| compound | symmetry | system | method | remark | surface formation energy [J m⁻²] |
|---|---|---|---|---|---|
| (10-10) AlCaMg surface | P-62m | film thickness 6.8 Å | MACE-MPA-0 (machine-learned potential) | - | 0.80 |
| CsYHgSe3 | Cmcm | (110) surface, 8.1 Å film | PBEsol | - | 0.35 |
| (10-11) Ag2Ca4Ga surface | R-3m | film thickness 8.8 Å | r2SCAN+D3(BJ) | - | 0.83 |
| (010) AgBa2Sr surface | Pnma | film thickness 5.5 Å | HSE06 | doubtful: it includes the strain energy of another functional's geometry | 0.34 |
| (110) CuHf5Rh4 surface | P4/mmm | film thickness 6.9 Å | optB88-vdW | doubtful: it includes the strain energy of another functional's geometry | 1.82 |
| (11-20) BaCu2Mg surface | R-3m | film thickness 4.5 Å | PBEsol | - | 0.71 |
| (100) CuPrSb2 surface | P4/nmm | film thickness 6.5 Å | MACE-MPA-0 (machine-learned potential) | - | 0.77 |
| (11-20) CdPb3Te4 surface | R-3m | film thickness 4.5 Å | r2SCAN | - | 0.17 |
| (100) CNO2Sc4 surface | I4/mmm | film thickness 11.2 Å | vdW-DF-C09 | doubtful: it includes the strain energy of another functional's geometry | 1.52 |
| SrNi2Ga2 | I4/mmm | (101) surface, 11.5 Å film | N12 | doubtful: it includes the strain energy of another functional's geometry | 1.02 |
| (11-20) Co3Fe3Mn surface | R3m | film thickness 6.1 Å | r2SCAN | doubtful | 2.21 |
| (100) AgO4PZn surface | I-4 | film thickness 5.1 Å | HSE06 | - | 0.53 |